monoclinic HfO2 (P21/c), interstitial H next to interstitial H, net spin 1 μB at charge -1 and 0 μB at charge -2, in a metastable form at charge -1
functional: HSE06 + one-dimensional multiphonon theory
remark: one charge is never the lowest (negative U); it has rearranged away from the named sites; the pair isn't bound at some charges; the carrier changes its orbital on the way; depends on where the coupling is taken; such values missed their lab check badly, and real capture can be far faster
direct nonradiative multiphonon electron capture cross section at T = 300 K, initial charge state -1: 6.7e-21 cm²
direct nonradiative multiphonon electron capture cross section at T = 150 K, initial charge state -1: 4.4e-22 cm²
direct nonradiative multiphonon electron capture cross section at T = 450 K, initial charge state -1: 3.2e-20 cm²
electron trapping coefficient at 300 K via direct multiphonon emission, trap charge state -1 prior to capture: 6.3e-14 cm³/s
activation energy of the electron capture cross-section near 300 K, charge state -1: 0.10 eV

β-Si3N4 (P63/m), Rh on Si's site, net spin 0 μB at charge -3 and 1 μB at charge -4
functional: HISS + one-dimensional multiphonon theory with HSE06 coupling
remark: one charge is never the lowest (negative U); the spin is unsure; an unsure charge correction; the repulsion is overstated; such values missed their lab check badly, and real capture can be far faster
direct nonradiative multiphonon electron capture cross section at T = 300 K, initial charge state -3: 2.2e-23 cm²

wurtzite gallium mononitride, platinum on the gallium site, total magnetization (μB): 3 for q = 0, 2 for q = -1
functional: r²SCAN + one-dimensional multiphonon theory with HSE06 coupling
remark: the carrier changes its orbital on the way; from an extrapolated curve; such values missed their lab check badly, and real capture can be far faster
direct nonradiative multiphonon electron capture cross section at T = 300 K, initial charge state 0: 2.5e-15 cm²

4H-carborundum, interstitial cobalt, spin-polarized, total moment 2 μB at charge state +1 and 1 μB at charge state 0, not the lowest-energy structure but a metastable one at charge state +1
functional: r²SCAN + one-dimensional multiphonon theory with HSE06 coupling
remark: one charge is never the lowest (negative U); from an extrapolated curve; other routes probably dominate; such values missed their lab check badly, and real capture can be far faster
direct nonradiative multiphonon electron capture cross section at T = 300 K, initial charge state +1: 6.3e-22 cm²